compound & system & theory & remark & integrated IR absorption intensity per cell, polarised along the surface normal [km/mol] \\
\hline
alpha-cristobalite SiO2 (101) surface carrying 4.9 × 10¹⁴ single silanols/cm² & band of the antisymmetric B-Cl stretch of Cl bonded to B (mixed with the skeletal bend at B bonded to two Cl and O; one mode per cell) at the reacting site after the step O-SiMe3* + BCl3 → O-BCl2* + SiMe3Cl (earlier: SiMe3(NMe2) binds at O-H and loses NMe2 as HNMe2), cell area 1.6 nm² & rev-vdW-DF2 & not checked against measurements; the product may have lower forms & 64 \\